Simulation summary

DFT-PBEsol predicts that randomly placed W atoms on Al sites in NiAl (space group Pm-3m) (2.8 per 100 lattice sites, or 6% of the Al sites) has a typical dNN(W–W) of 4.53 Å, a typical distance d(W–Al) to the closest Al atom of 2.87 Å, a typical distance d(W–Ni) to the closest Ni atom of 2.48 Å, a typical dNN(Al–Al) of 2.85 Å, a typical distance d(Al–Ni) to the closest Ni atom of 2.47 Å and a typical dNN(Ni–Ni) of 2.85 Å.